anatase TiO2 (101) (bulk I41/amd, free-standing slab, 6 cation layers), 2×1 cell with bare faces: 1 Si substituted for Ti, 39 Å² cell, dopant layer = 2nd cation layer from the surface by r2SCAN+rVV10 (remark: not checked against measurements) => solution energy (taking up α-cristobalite and giving off rutile TiO2) 0.821 eV per Si, ΔE_vac(doped) − ΔE_vac(undoped) with ΔE_vac taken as dopant-side face minus far face 0.00 eV
a-In–Ga–Zn–O with cation ratio In:Ga:Zn = 1:2:1, Ga atom (bonded to 5 O at 1.83 to 2.22 Å), sample 8, generated by quenching, no defect introduced by HSE06 on r2SCAN geometries (remark: such values missed their lab check; a learned potential made the glass) => quadrupole interaction constant C_Q of the ⁷¹Ga nucleus -21.5 MHz
a-Ga-Zn-O (cation ratio Ga:Zn = 1:1), 36 Zn atoms, sample 6, generated by quenching, no defect introduced by r2SCAN (remark: such values missed their lab check; a learned potential made the glass) => avg. ⁶⁷Zn QCC magnitude (C_Q, all sites) 20.9 MHz, mean absolute ⁶⁷Zn C_Q of the 32 ZnO4 sites 20.6 MHz, mean absolute ⁶⁷Zn C_Q of the 3 ZnO5 sites 16.4 MHz
a-In-Zn-O (cation ratio In:Zn = 2:1), O atom (bonded to 1 In and 2 Zn; 3.00 Å from the defect) at interstitial H (charge -1; as H on metal; nearest metals Zn at 1.8 Å, In at 1.9 Å, Zn at 2.3 Å, Zn at 2.9 Å and In at 3.5 Å) by r2SCAN (remark: not checked against measurements; a learned potential made the glass; usually not the lowest form at this charge; without the cell's charged background, about 0.2 eV higher per unit of positive charge; with the core hole its sign may differ) => initial-state O 1s core-level binding energy shift relative to the O average in the defect-free film 0.09 eV, initial-state contribution to the O 1s binding energy shift, referenced to the same atom with no defect present 0.07 eV
aqueous cleavage of the Si-O bond of Si(C(CH3)3)(CH3)2-OSiH3 (a cluster model of a silylated oxide or low-k film) by HF2⁻, extra explicit H2O: 3, etchant: 1 mol/L, pathway: direct, no adduct by ωB97M-V/SMD//B3LYP-D4 (remark: this method missed its lab check) => overall free-energy barrier ΔG‡ (25 °C, largest climb from the reactants or any earlier minimum) 97.1 kJ/mol, log10 k (Eyring, per bond, k in s⁻¹, 25 °C, 1 M etchant) -4.2, log k2 (Eyring, per bond, k2 in M⁻¹ s⁻¹, 25 °C, infinite dilution) -4.2
amorphous In-Zn oxide (In:Zn = 1:3), O atom (neighbours Zn at 1.90 Å (which has 4 O), Zn at 1.95 Å (4 O), Zn at 2.01 Å (4 O), In at 2.16 Å (5 O)), defect-free, quenched sample 7 by LAK ΔSCF on r2SCAN geometries (remark: not checked against measurements; a learned potential made the glass) => O 1s core-level binding energy shift relative to the O average in the defect-free film 0.23 eV
a (111) superlattice of perovskite CaTiO3 and CaHfO3, 2 and 2 cation planes in turn, stress-free, space group Pc, pseudocubic axes a ≤ b ≤ c, single domain at 0 K and fixed strain by r2SCAN+rVV10 with PBEsol's Born charges and ε∞ (remark: this method missed its lab check; r2SCAN+rVV10 overestimates undoped CaTiO3's permittivity) => lowest principal static dielectric constant 51.8, intermediate principal static dielectric constant 68.8, largest eigenvalue of the static dielectric tensor 74.1
a 6-atom Sb cluster on monolayer 1T-SnS2, lowest form found, unreacted with the surface by PBEsol (remark: the same calculation in r2SCAN+rVV10 missed its lab check; a cluster changed between flat and heaped in this method; the flat form isn't level) => −E_form per atom of the adsorbed cluster, relative to isolated adatoms (positive = stable) 1.15 eV, reaction energy for cluster(N) → cluster(N−1) + isolated adatom, all adsorbed 1.23 eV, cohesive energy per atom of the adsorbed cluster, including its bonding to the surface, vs. free atoms (positive = bound) 2.70 eV, reaction energy for dissociation into adsorbed fragments of 4 and 2 atoms 1.35 eV, reaction energy for dissociation into adsorbed fragments of 3 and 3 atoms 1.38 eV
subsurface interstitial O under the Rh(100) surface, 1.7 O atoms/nm², most stable site up to 2.15 Å deep by rev-vdW-DF2 => lowest of the three vibrational frequencies of O (host atoms fixed) 411 1/cm, vibrational wavenumber of O in the frozen host (intermediate mode of three) 451 1/cm, highest of the three vibrational frequencies of O (host atoms fixed) 494 1/cm
α-cristobalite SiO2(101) with 4.9 single silanols per nm², C atom (in C10H16, which has no bond to the surface; bonded to H and 3 C) of reacted Sr(C5Me5)2 (split into C10H15Sr (on O) and C10H16 (with H from the slab, with no bond to the surface)), coverage 0.61 per nm² by r2SCAN on r2SCAN+rVV10 geometries (remark: other products may be lower) => ground-state q_Bader(C) 0.05 e, Bader charge on core-ionised C, counting the hole's positive charge -1.09 e, adsorbate's uptake of Bader electrons in response to core ionisation (overstates the charge transfer) 0.06
splitting of surface-bound CH3CHCH2 into surface-bound CH3CHCH and one hydrogen adatom on the silicon/titanium-terminated (131) face of C54 TiSi2 (a-axis shortest, c-axis longest) by r2SCAN+rVV10//rev-vdW-DF2 (remark: the same calculation in rev-vdW-DF2 missed its lab check) => reaction barrier measured from the adsorbed reactant 0.86 eV, ETS relative to the gas-phase reactant -0.58 eV
a-In–Ga–Zn–O with cation ratio In:Ga:Zn = 3:2:1, Ga atom (bonded to 4 O; 3.53 Å from the defect) at an O vacancy (charge +2; the missing O was bonded to 1 In, 2 Ga and 1 Zn; nearest metals In at 2.3 Å, Ga at 2.3 Å, Ga at 2.4 Å, Zn at 2.9 Å and Ga at 3.0 Å) by HSE06 on r2SCAN geometries (remark: such values missed their lab check; a learned potential made the glass) => quadrupole interaction constant C_Q of the ⁷¹Ga nucleus 12.1 MHz